Computed values

At the HSE06 level, the N–S complex (N_C–S_C) in cubic C (Fd-3m) (charge +2, spin 1/2, about C3v symmetry, nucleus: C with 3 C at 1.52 to 1.53 Å and 1 S at 1.68 Å, 2.95 Å from the atom with the most spin, mean of 3 alike) shows an A(¹³C) principal value (smallest in magnitude) of -3.73 MHz, a principal ¹³C hyperfine coupling constant of intermediate magnitude of -7.81 MHz, a largest-magnitude principal component of the carbon-13 HFC tensor of -8.23 MHz and a core-polarization contribution to the ¹³C isotropic hyperfine coupling constant of 1.13 MHz. According to HSE06, Mg on Si's site next to Mg on Si's site in 4H-SiC (P63mc) (4H polytype, charge -1, spin 3/2, on the hexagonal site of Si and the quasi-cubic site of Si, about C1 symmetry, nucleus: C with 2 Si at 1.80 Å and 2 Mg at 2.07 to 2.09 Å, with the most spin) has an A(¹³C) principal value (smallest in magnitude) of 0.09 MHz, a principal ¹³C hyperfine coupling constant of intermediate magnitude of -3.63 MHz, a largest-magnitude principal component of the carbon-13 HFC tensor of 51.6 MHz and a core-polarization contribution to the ¹³C isotropic hyperfine coupling constant of -23.1 MHz.